Simulation summary

amorphous In-Ga-Zn oxide (In:Ga:Zn = 3:2:1), O atom (bonded to 1 In, 1 Ga and 2 Zn; 3.70 Å from the defect) at interstitial H (charge -1; as a hydroxyl; nearest metals Ga at 2.5 Å, In at 2.6 Å, Zn at 2.6 Å, Zn at 3.0 Å and In at 3.1 Å) by r2SCAN (remark: such values missed their lab check; a learned potential made the glass; it may ionize in a larger cell; metals trap two of the electrons, and in HSE06 such forms are almost never as stable as charge +1; includes a lasting rearrangement of the glass) => ¹⁷O QCC (C_Q) 2.42 MHz, EFG asymmetry parameter η 0.19